With GGA-PBEsol, we obtain for Sc3NbAs4 (space group P63/mmc) a calculated band gap of 0.00 eV.
With r²SCAN, we obtain for Sc2RhIn (space group P4/mmm) (spin-orbit: if heavy) a ρ_ph(300 K) along the best-conducting direction (r2SCAN, SOC-corrected where applicable) of 33.85 micro-ohm cm, a r2SCAN electrical resistivity anisotropy ratio (max/min, including any SOC correction) of 1.34, a r2SCAN Ziman electron-phonon resistivity at 77 K, SOC-corrected where applicable of 7.43 micro-ohm cm, a r2SCAN phonon-limited temperature coefficient of resistivity α at 300 K with any correction for spin-orbit coupling of 0.349 % per K, a Drude relaxation time at 300 K of 7.7 fs and an unscreened plasma frequency ω_p from the r²SCAN functional of 4.13 eV.
Calculations on CdI2-type hafnium(IV) sulfide with G₀W₀@r2SCAN (with r2SCAN's spin-orbit coupling added) yield a minimum vertical band gap from one-shot GW with spin-orbit coupling of 3.06 eV and a calculated offset of the smallest direct gap above the band gap in G0W0 with SOC of 0.85 eV.
With r2SCANh, we obtain for Cs2Hf3Ge3WO16 (space group Cm) an atomic volume of 22.2 Å³/atom.